Calculated properties

r2SCAN gives F₆HfTl₂ in P-3m1 a splitting of the top two valence bands of 0.20 eV.
r2SCAN+rVV10 predicts that AsAuS₄ in P-1 has a splitting of the top two valence bands of 0.44 eV.
r2SCAN+rVV10 predicts that C₁₆H₁₈O₄ in P2₁/c has a splitting of the top two valence bands of 0.00 eV.
r2SCAN+rVV10 predicts that CdMg₄Se₅ in P3m1 has a splitting of the top two valence bands of 0.00 eV.
r2SCAN+rVV10 gives Tl3TbEr2Te6 in C2/m a splitting of the top two valence bands of 0.91 eV.
r2SCAN+rVV10 predicts that Br₆Cs₂Li₂Sn in C2/m has a splitting of the top two valence bands of 1.22 eV.
r2SCAN gives SmBi2O4Br in P4/mmm a splitting of the top two valence bands of 0.63 eV.
r2SCAN+rVV10 gives HoRb₂S₄Tm in P2/m a splitting of the top two valence bands of 0.00 eV.
r2SCAN+rVV10 gives AsTe₃Y₃ in P6₃/m a splitting of the top two valence bands of 0.36 eV.
r2SCAN gives La₂O₅Sr₂ in Cmce a splitting of the top two valence bands of 0.00 eV.
r2SCAN gives Ag₃F₆In in R-3c a splitting of the top two valence bands of 0.00 eV.
r2SCAN+rVV10 predicts that C7H11NO5 in P-1 has a splitting of the top two valence bands of 0.28 eV.
r2SCAN gives TaO(PO4) in P4/n a splitting of the top two valence bands of 0.00 eV.
r2SCAN+rVV10 predicts that PbTe in P6₃/mmc has a splitting of the top two valence bands of 1.20 eV.
r2SCAN gives KBe4SbO7 in P63mc a splitting of the top two valence bands of 0.02 eV.
r2SCAN+rVV10 gives Cl₄F₂SnTl₂ in C2/m a splitting of the top two valence bands of 0.11 eV.
r2SCAN+rVV10 predicts that FHgK in P4/nmm has a splitting of the top two valence bands of 0.00 eV.
r2SCAN+rVV10 predicts that Au₃Te₄V in P-43m has a splitting of the top two valence bands of 0.00 eV.
r2SCAN gives CoIO₆Ra in P312 a splitting of the top two valence bands of 0.04 eV.
r2SCAN+rVV10 gives Cl₆Cs₂Ti in Fm-3m a splitting of the top two valence bands of 0.00 eV.
r2SCAN+rVV10 predicts that RbNa3Au2Sb2 in Pm has a splitting of the top two valence bands of 0.03 eV.
r2SCAN+rVV10 predicts that AgGaSTe in I2₁2₁2₁ has a splitting of the top two valence bands of 0.10 eV.
r2SCAN gives AlLaO₆Te in P-31c a splitting of the top two valence bands of 0.00 eV.
r2SCAN gives Ca7HfN6 in Ibam a splitting of the top two valence bands of 0.00 eV.
r2SCAN+rVV10 gives Bi₂SSe₂ in Immm a splitting of the top two valence bands of 0.70 eV.
r2SCAN+rVV10 predicts that C₉H₅NO₃ in Pbcn has a splitting of the top two valence bands of 0.00 eV.
r2SCAN+rVV10 predicts that C14H20N2O3S in P-1 has a splitting of the top two valence bands of 0.07 eV.
r2SCAN gives Li2GaBS4 in I-4 a splitting of the top two valence bands of 0.26 eV.
r2SCAN predicts that CaCu₂F₈ in I422 has a splitting of the top two valence bands of 0.00 eV.
r2SCAN gives langasite-type Ge₂La₃O₁₄SbZn₃ a splitting of the top two valence bands of 0.00 eV.
r2SCAN+rVV10 gives AcLa₂Rb₃Te₆ in C2/m a splitting of the top two valence bands of 0.00 eV.
r2SCAN+rVV10 gives Br₆ITa₃Te in P3m1 a splitting of the top two valence bands of 0.00 eV.